Calculated properties

Formula & Symmetry & Case & Theory & Remark & Result \\
\hline
reaction AlH2(N(CH3)3)* → AlH2* + N(CH3)3* on Al-terminated D023-ZrAl3(110) & - & - & rev-vdW-DF2 & this method missed its lab check & activation barrier from the adsorbed reactant 0.63 eV \\
interstitial H near the interface of Al2O3 on 4H-SiC(0001) & - & 5.1 Å into the 4H-SiC from interface 2, the C face, (000-1), of 4H-SiC against Al2O3, bonded to 1 C + 1 Si at charge +1, bonded to 3 Si at charge -1, Fermi level at the VBM of 4H-SiC, against H2 molecules & hybrid DFT (HSE06) & one site in one model; not checked against measurements & formation energy (charge +1) 0.59 eV; formation energy (charge 0) 2.89 eV; formation energy (charge -1) 4.13 eV \\
gallium zinc oxide (amorphous, 1 Ga per 5 Zn) & - & O atom (neighbours Zn at 1.95 Å (which has 4 O), Zn at 1.97 Å (4 O), Zn at 2.01 Å (4 O), Ga at 2.05 Å (3 O); 2.4 Å from the defect) at an O vacancy holding one H (charge -1; as H on metal; the missing O was bonded to 2 Ga and 1 Zn; nearest metals Ga at 1.4 Å, Ga at 1.6 Å, Zn at 1.7 Å, Zn at 3.2 Å and Zn at 3.3 Å) & LAK on r²SCAN geometries & such values missed their lab check; a learned potential made the glass; it may ionize in a larger cell; metals trap two of the electrons, and in HSE06 such forms are almost never as stable as charge +1 & quadrupole coupling C_Q of ¹⁷O -2.44 MHz; field-gradient asymmetry η 0.41 \\
germanium & Fd$\bar{3}$m, #227 & Te_Ge at the perfect screw dislocation, Burgers vector 1/2⟨110⟩, line along ⟨110⟩, core structure: glide set, reconstructed with a double period, one defect per 16.1 Å of line & DFT (r2SCAN) & not checked against measurements & transition level above the bulk valence band (+2/+1, in the bulk) 0.32 eV \\
the aqueous cleavage of the Si-N bond of Si(NHSiH3)(NH2)2-NHSiH3 (a cluster model of silicon nitride) by two HF & - & 3 further explicit waters, etchant at 1 mol/L, its parts already together, associative path & r²SCAN-D4/SMD//B3LYP-D4 & this method missed its lab check & Gibbs energy of the reactant complex relative to the separated reactants (25 °C) -15.6 kJ/mol; Gibbs energy of the first transition state relative to the separated reactants (Si-F forms and H transfer, 25 °C) 3.4 kJ/mol; Gibbs energy of the first intermediate relative to the separated reactants (adduct, 25 °C) -53.6 kJ/mol; Gibbs energy of the second transition state relative to the separated reactants (2 H transfers, 25 °C) -58.0 kJ/mol; Gibbs energy of the second intermediate relative to the separated reactants (adduct, 25 °C) -80.2 kJ/mol; Gibbs energy of the third transition state relative to the separated reactants (Si-F forms, 25 °C) -47.2 kJ/mol \\
HF attack on a SiF$_{3}$-OSi(OH)$_{3}$ cluster representing SiO$_{2}$ with Si–O bond rupture in aqueous medium & - & no explicit water beyond the model, etchant concentration 1 mol·L⁻¹, associative mechanism & ωB97M-V/SMD//B3LYP-D4 & this method missed its lab check; no saddle was found, so a constrained structure stands in for it & electronic energy of the second transition state relative to the separated reactants (Si-O breaks) -20.8 kJ/mol \\
reaction Rh(acac)(cod)* → Rh(CH3C(O)CHC(CH2)O)(cod)* + H* on Rh(211) precovered with 5.6 Al per nm² & - & 1.78 nm² cell, acac: acetylacetonate, cod: 1,5-cyclooctadiene & harmonic transition-state theory on rev-vdW-DF2 & this method missed its lab check on clean surfaces' barriers; it may split as it lands; may be too fast, as any rise to the separated fragments isn't counted & log10 of the forward rate constant in s⁻¹ (200 °C) 8.8; log10 of the forward rate constant in s⁻¹ (300 °C) 9.6; log10 of the forward rate constant in s⁻¹ (400 °C) 10.1 \\
the gas-phase protolysis Cu(hfac)(cod) + HI → Cu(cod)I + Hhfac & - & Hhfac: hexafluoroacetylacetone (enol), cod: 1,5-cyclooctadiene, hfac: hexafluoroacetylacetonate & r²SCAN-D4//ωB97X-D3(BJ) & the same calculation in ωB97M-V missed its lab check on transition metals' reaction enthalpies & reaction enthalpy at 298 K 5.9 kJ/mol \\
uncovered GaAs(110) surface & - & reaction H2 → H* + H* (dissociative adsorption), 1.35 nm² simulation cell & RPBE//r²SCAN+rVV10 & not checked against measurements & adsorption energy before reaction (negative if bound) 0.07 eV; reaction energy (from the separated reactants to the product) 0.70 eV; reaction energy (from the separated reactants to the product, at the best site found) 0.18 eV \\
Si$_{0.5}$Ge$_{0.5}$(100)-(2×1):H (one H bonded to each dimer atom) & - & band of the rock of CH3 bonded to N (mixed with the rock of CH3 bonded to C; the lower in wavenumber of 2 such; 6 modes per cell) at the reacting site after the step Si-H* + Hf(NEtMe)4 → Si-Hf(NEtMe)3* + HNEtMe, slab model with a cell area of 1.2 nm² & r²SCAN+rVV10 & one random arrangement of the alloy; the product may have lower forms & harmonic wavenumber of the band's lowest mode 1097 cm-1; harmonic wavenumber of the band's highest mode 1130 cm-1; harmonic wavenumber (as seen by a field normal to the surface) 1116 cm-1; harmonic wavenumber (as seen by a field parallel to the surface) 1106 cm-1 \\
bare anatase TiO$_{2}$(001) & - & etch step *TiCl2 + HCl(g) → *TiCl2-Cl + H (on 1 O) (HCl splitting its H-Cl bond; once the site has reacted with 2 HCl), in-plane supercell area: 1.28 nm2 & transition-state theory on RPBE//r²SCAN+rVV10 & not checked against measurements; the reference surface relaxed to a lower form; the surface is metastable, as it has a lower form & log10 of the rate of crossing the barrier in s⁻¹ (from the gas at 1 Torr, per free site, 25 °C) -1.5; log10 of the rate of crossing the barrier in s⁻¹ (from the gas at 1 Torr, per free site, 250 °C) 0.2; log10 of the rate of crossing the barrier in s⁻¹ (from the gas at 1 Torr, per free site, 600 °C) 1.3 \\
the reaction HfCl4(g) + 5/2 Si2Cl6(g) + 3/2 H2(g) → HfSi(s) + 4 SiCl4(g) + 3 HCl(g) & - & - & rev-vdW-DF2 & this method missed its lab check, putting depositions too far uphill & electronic reaction energy 2.97 eV; reaction free energy with each gas at 1 bar (200 °C) 1.87 eV; reaction free energy with each gas at 1 bar (300 °C) 1.65 eV; reaction free energy with each gas at 1 bar (400 °C) 1.45 eV \\
monoclinic hafnium oxide & P2$_{1}$/c, #14 & defect pair of N substituting for O and an interstitial Cu atom, charge +2, on the O site with 3 Hf at 2.04 to 2.14 Å, atom: N with 1 Cu at 1.84 Å and 3 Hf at 2.15 to 2.20 Å, part of the defect & DFT (r2SCAN) & - & Bader charge of N (ground state) -1.34 e \\
aluminum nitride & - & defect pair of B substituting for Al and Y substituting for Al, charge -1, spin 1/2, about Cs symmetry, nucleus: N with 1 B at 1.59 Å and 3 Al at 1.91 to 1.92 Å, 1.59 Å from the atom with the most spin, mean of 2 alike & r²SCAN on HSE06 geometries & in a test radical the isotropic part was over 25% off the all-electron value & isotropic ¹⁴N hyperfine coupling a 17.2 MHz; axial ¹⁴N hyperfine coupling b (A∥ = a + 2b) 1.94 MHz \\
Mo substituting for Al at the (211) twin boundary in θ-CuAl$_{2}$ & - & solute coverage of one atom per 0.74 nm² & RPBE & not checked against measurements & Rice-Wang change in the work of separation per solute atom (negative if embrittling) (solute at its most stable site on either fracture surface) 0.62 eV \\
monoclinic zirconia & - & defect pair of Cl substituting for O and an interstitial F atom, q = -1, S = 1/2, 3-fold coordinated O site with a mean Zr–O distance of 2.09 Å, approximate C1 symmetry & DD-PBE0 on HSE06 geometries & - & net spin on all the Cl atoms 0.02 electrons; net spin on all the F atoms 0.01 electrons; net spin on all the O atoms 0.27 electrons; net spin on all the Zr atoms 0.71 electrons \\
the aqueous cleavage of the Al-P bond of Al(OH)2(H2O)-PH2 (a cluster model of AlP) by water & - & 3 further explicit waters, in pure water, hydrolysis & PBE0-D3(BJ)/SMD//B3LYP-D4 & this method missed its lab check; includes the metal's uptake of water; the metal may hold too few waters & Gibbs energy of the reactant complex relative to the separated reactants (25 °C) -23.7 kJ/mol; Gibbs energy of the transition state relative to the separated reactants (Al-P breaks and H transfer, 25 °C) 29.3 kJ/mol; Gibbs energy of the product complex relative to the separated reactants (25 °C) -83.1 kJ/mol \\
gas-phase adduct of Mo(C$_{6}$H$_{6}$)(CO)$_{2}$ with H$_{2}$O preceding oxidative addition to form MoH(C$_{6}$H$_{6}$)(OH)(CO)$_{2}$ & - & spin singlet & PW6B95-D3(BJ)//ωB97X-D3(BJ) & not checked against measurements & enthalpy at 298 K relative to the separated reactants -71.4 kJ/mol \\
SiH$_{4}$* dissociating to SiH$_{3}$* + H* on Ni/Si-terminated NiSi(111) at 1.9 Me-amd/nm² & - & 1.54 nm² cell, Me-amd: N,N'-dimethylacetamidinate & optB88-vdW//rev-vdW-DF2 & the same calculation in rev-vdW-DF2 missed its lab check on clean surfaces' barriers; the layer rearranges into a higher form than its reference, and a lower one may exist; the search may have missed a lower arrangement of the layer & reverse activation barrier from the separately adsorbed products 1.44 eV \\
short-circuited Ru(0001)/HfO$_{2}$(111)/Ru(0001) capacitor with a polar Pca2_1 film & - & 6 cation planes thick, hcp Ru strained to fit the film, abrupt single-domain model, polarization counted from cubic fluorite, polarized from bottom to top, with one O vacancy just under cation plane 3 from the bottom (by its place in the cubic fluorite), on a site that is fourfold in the bulk, one per 45 Å², neutral cell, planes counted from the interface that the polarization points away from & r²SCAN+rVV10 & not checked against measurements & mean cation Bader charge in cation plane 1 2.57 e; mean cation Bader charge in cation plane 2 2.62 e; mean cation Bader charge in cation plane 3 2.41 e; mean cation Bader charge in cation plane 4 2.66 e; mean cation Bader charge in cation plane 5 2.66 e; mean cation Bader charge in cation plane 6 2.51 e \\
dissociation of adsorbed Ti(CH$_{3}$)Cl$_{2}$ into adsorbed Ti(CH$_{3}$)Cl and Cl on the N/Ti-terminated TiN(100) surface & - & - & harmonic transition-state theory on r²SCAN+rVV10//rev-vdW-DF2 & the same calculation in rev-vdW-DF2 missed its lab check on barriers & log10 of the forward rate constant in s⁻¹ (200 °C) 2.7; log10 of the forward rate constant in s⁻¹ (300 °C) 4.3; log10 of the forward rate constant in s⁻¹ (400 °C) 5.5; log10 of the backward rate constant in s⁻¹ (300 °C, per site at unit coverages) 9.1 \\
a-InGaZnO$_{4}$ obtained at a quenching rate of 3 K ps⁻¹ & - & O atom (neighbours Ga at 1.83 Å (which has 5 O), In at 2.10 Å (6 O), In at 2.15 Å (5 O)), melt-quench model no. 7, without defects, 1 eV smearing, energy calibration from the experimental ZnO peak position & r²SCAN with a full core hole & not checked against measurements; a learned potential made the glass & peak cross-section of the O K-edge absorption (1st of 2 peaks) 0.75 Mb; peak cross-section of the O K-edge absorption (2nd of 2 peaks) 0.90 Mb \\
gas-phase insertion reaction of GeH$_{2}$ with SiCl(CH$_{3}$)$_{3}$ giving CH$_{3}$Si(CH$_{3}$)$_{2}$GeH$_{2}$Cl & - & - & ωB97X-D3(BJ) & - & activation entropy at 298 K and 1 bar (from separated reactants, singlet path) -162.7 J/(mol K); zero-point contribution to the activation enthalpy (from separated reactants, singlet path) 10.6 kJ/mol \\
one P atom on free-standing monolayer h-BN with a vacancy cluster of one N and its three nearest neighbours & - & - & HSE06-D3(BJ) on r²SCAN+rVV10 geometries & barely checked against measurements & binding energy (at its deepest site, against the free atom, positive if bound) 8.59 eV \\